DFT results

- trigonal Pt2Zr2Se5Te3 in P3m1, (0001) in-plane biaxial strain of +2.4%, no out-of-plane cell relaxation: rev-vdW-DF2 N(E) within ~0.4 eV of EF 0.372 states/eV per atom, E(ε) − E(0) 12.43 meV atom⁻¹, average in-plane stress (tensile positive) 3.226 GPa
- V6AlGa in P-4m2, -1% biaxial strain in the (001) plane: GGA-PBEsol average volume per atom 13 Å^3/atom
- monoclinic Ge3Sn3Se4Te2 in C2/m: GGA-PBEsol E_form -0.2 eV/atom
- monoclinic Sb2RuFeO6 in Cm: MACE-MPA-0 (machine-learned potential) (remark: doubtful: it relaxed to a cell whose proportions differ from the given one's by over 8%) min. optical phonon freq. at Γ (imag. as negative) 53.56 1/cm
- triclinic C16H12N2O8PtS4 in P-1, 8 GPa: TM conduction-band effective mass 0.98 m₀
- C4H9PO4Se in Pc: optB88-vdW (remark: doubtful: it includes the strain energy of another functional's geometry) E_form -0.4 eV/atom
- Rh5TlAl4 in P4/mmm: HSE12s N(E) within ~0.2 eV of EF 0.220 states/eV per atom
- BaPd3Ni2 in P6/mmm: GGA-PBEsol crystal density 9.315 g/cc, average nearest-neighbor distance 2.638 angstrom, cell length a 5.450 angstrom, cell parameter along the c axis 3.978 angstrom, mean distance d_avg of the 8 nearest atoms from the Pd site 2.630 angstrom
- orthorhombic RuPt5 in Cmmm: r²SCAN N(E) within ~0.2 eV of EF 1.501 states/eV per atom
- C4Cl4S3 in P-1, at 2 GPa: B3PW91 calculated lowest direct band-gap energy E_dir 3.483 eV
- orthorhombic ZrHfS2 in Pmma: SevenNet-l3i5 (machine-learned potential) (remark: without LO-TO splitting) highest phonon wavenumber at q = 0 (without LO–TO splitting) 358 1/cm
- anti-CdCl2-type yttrium hypocarbide, +2.25% shear, axes [11-20] and [0001]: mBEEF N(E) within ~0.2 eV of EF 0.696 states/eV per atom, mean carrier speed at the Fermi energy 2.130 10⁵ m/s